Calculated properties

We ran PBE+D3(BJ) on a two-dimensional crystal of Bi1 Sb1 Te3 in R3m (2-layer) (remark: doubtful) and found that its electron affinity (EA) is 4.38 eV.
We ran GGA-PBE on the Al3 As5 Ga2 (11-20) surface in R3m (film 4.1 angstroms in thickness) and found that its electron affinity (EA) is 3.67 eV.
We ran HSE06@PBE on the (11-20) surface of AlBNAs in R3m (9.8 Å film) and found that its electron affinity (EA) is 3.63 eV.
When the Hf1 O3 Pd1 (11-20) surface in R-3 (film 11.0 angstroms in thickness) is calculated with GGA-PBE (remark: doubtful: the cells may differ in a second way, such as a distortion that only some of them made, so their differences needn't come from the stated change), the electron affinity (EA) is 5.31 eV.
When the tetragonal germania (110) surface (film 12.5 angstroms in thickness) is calculated with GGA-PBEsol, the electron affinity (EA) is 6.42 eV.
We ran WC on a sheet of MoO3-II in P21/m (2 layers) and found that its electron affinity (EA) is 6.80 eV. As measured, MoO3 (Pnma) has an electron affinity of 6.4 eV.
We ran GGA-PBEsol on the zinc silicon nitride (11-20) surface in R-3m (film 8.5 angstroms in thickness) and found that its electron affinity (EA) is 4.00 eV.
We ran HSE06@PBE on the rock-salt yttrium nitride (001) surface (film 12.1 angstroms in thickness) and found that its electron affinity (EA) is 2.63 eV.
We ran optB86b-vdW on a sheet of Hf2PS2Cl in Pm (4 layers) (remark: doubtful) and found that its electron affinity (EA) is 5.46 eV.
We ran GGA-PBE on the zinc-blende cadmium oxide (110) surface (film 7.3 angstroms in thickness) and found that its electron affinity (EA) is 5.02 eV.
When a two-dimensional crystal of Br1 Ge2 N1 in Pmn2_1 (1 layer thick) is calculated with LDA, the electron affinity (EA) is 4.54 eV.
When the C1 Li1 (010) surface in Immm (film 7.2 angstroms in thickness) is calculated with PBE+D3(BJ), the electron affinity (EA) is 3.56 eV.
When a neutral S vacancy (site 3 of 4) in a sheet of Mo3 S4 Te2 (supercell of 27 atoms) is calculated with LDA (remark: doubtful), the electron affinity (EA) is 4.06 eV.
We ran GGA-PBEsol on the Cd1 Mg1 Te2 (11-20) surface in P3m1 (film 11.4 angstroms in thickness) and found that its electron affinity (EA) is 3.67 eV.
We ran HSEsol on the Al1 As1 Ga1 Sb1 (11-20) surface in R3m (film 6.3 angstroms in thickness) and found that its electron affinity (EA) is 4.73 eV.
We ran WC on the Cl6 Cs1 K1 Sn1 (110) surface in F-43m (film 11.2 angstroms in thickness) and found that its electron affinity (EA) is 4.68 eV.
We ran GGA-PBE on the Sr1 Te2 (001) surface in Pa-3 (film 7.9 angstroms in thickness) and found that its electron affinity (EA) is 3.55 eV.
We ran r²SCAN on the Ge1 Sn1 (010) surface in P2_1/m (slab thickness 8.8 Å, H-passivated) and found that its electron affinity (EA) is 3.83 eV.
We ran RPBE on a two-dimensional crystal of Ga2 In4 S3 Se3 (remark: doubtful) and found that its electron affinity (EA) is 4.46 eV.
We ran r²SCAN on the (11-20) surface of AlBiO3 in R-3 (5.0 Å film) and found that its electron affinity (EA) is 2.83 eV.
When the (110) surface of zinc-blende CdSe in F-43m (6.5 Å film) is calculated with PBE+D4, the electron affinity (EA) is 4.14 eV. As measured, CdSe (P63mc) has an electron affinity of 4.95 eV (approximate value).
When a two-dimensional crystal of Mo1 O6 W1 in Pm (2-layer) is calculated with HSE06@PBE (remark: doubtful), the electron affinity (EA) is 6.53 eV.
We ran GGA-PBE on the Ge1 O4 Sn1 (110) surface in I4_1md (film 7.0 angstroms in thickness) and found that its electron affinity (EA) is 6.32 eV.
We ran LDA on the C2 Tl1 V1 (11-20) surface in R3m (film 3.5 angstroms in thickness) and found that its electron affinity (EA) is 3.92 eV.
We ran HSE06@PBE on the Al3 As2 P1 (100) surface in I-4m2 (film 6.0 angstroms in thickness) and found that its electron affinity (EA) is 4.81 eV.
We ran HSE06@PBE on the (11-20) surface of GaAlP2 in P3m1 (5.8 Å film) and found that its electron affinity (EA) is 4.34 eV.
When the Al2 N3 Sc1 (10-10) surface in P-3m1 (film 9.1 angstroms in thickness) is calculated with HSE, the electron affinity (EA) is 2.56 eV.
When the (100) surface of NaAgO2 in C2/m (5.6 Å film) is calculated with PBEsol+D3(BJ), the electron affinity (EA) is 4.89 eV.
We ran LDA on a two-dimensional crystal of Bi2 Mn1 Se2 Te2 in R3m (2-layer) (remark: doubtful) and found that its electron affinity (EA) is 5.19 eV.
When the barium zincate (10-10) surface in P3_121 (film 6.8 angstroms in thickness) is calculated with vdW-DF-C09, the electron affinity (EA) is 1.59 eV.
We ran GGA-PBEsol on the Al1 In1 O3 (11-20) surface in R3m (film 4.9 angstroms in thickness) and found that its electron affinity (EA) is 4.92 eV.
We ran HSE06@PBE on the Ca1 Mg1 O2 (10-10) surface in R-3m (film 5.5 angstroms in thickness) and found that its electron affinity (EA) is 2.04 eV.